First-principles data

Compound & Symmetry & Case & Theory & Remark & Result \\
\hline
V_O with added Cl near the a-Al$_2$O$_3$/a-InGaZnO$_4$ interface & - & within non-crystalline InGaZnO$_4$, 1.5 Å from interface no. 1 & DFT-r2SCAN & one site in one model; a nearby site is lower; a lower state of another sort isn't counted; a lower structure may be missing; not checked against measurements & reaction energy of passivation with Cl$_2$ as the atomic reservoir, E$_F$ at midgap of amorphous InGaZnO$_4$ (negative if exothermic) -1.43 eV; ΔE$_{pass}$ for HCl → passivated defect + 1/2 H$_2$, E$_F$ at midgap of a-InGaZnO$_4$ (negative = exothermic) -0.46 eV \\
interstitial Cu in amorphous Ta$_4$N$_5$ & - & atom relaxed after insertion at the largest voids, unweighted mean over sites & RPBE on r²SCAN geometries & the same calculation in r2SCAN missed its lab check; a learned potential made the glass; the glass settled further at some sites; single hops understate the barrier to diffusion & migration barrier of the lowest-energy single hop, relative to its starting site 1.07 eV; insertion energy at the transition state of the easiest hop, with respect to bulk Cu 2.21 eV \\
Pb$_3$CdZr$_5$ & P6$_3$/mcm & r²SCAN geometry & DFT-PBEsol & - & ρλ along the a axis at constant λ 43.9 ×10⁻¹⁶ Ω m²; c-axis ρ₀λ figure of merit in the constant-mean-free-path approximation 11.5 ×10⁻¹⁶ Ω m²; ρλ (constant λ, from direction-averaged σ) 22.7 ×10⁻¹⁶ Ω m² \\
gas-phase dissociation NbF4(NHMe)⁻ → NbF3(NHMe)⁻ + F & - & - & ωB97M-V//ωB97X-D3(BJ) & not checked against measurements & D(0 K) 5.98 eV \\